Computed values

Within constrained RPA (on r2SCAN's bands without spin), Li2VCl6 (space group R-3) (bands: r2scan) is found to have a repulsion U in the frontier d bands by constrained RPA of 3.6 eV, a Hund's coupling J in the frontier d bands by constrained RPA of 0.41 eV, a ratio U/W of the frontier d bands by constrained RPA of 11.05 and a ratio of the cost of moving an electron between two ions to its orbitals' spread by hopping of 7.53.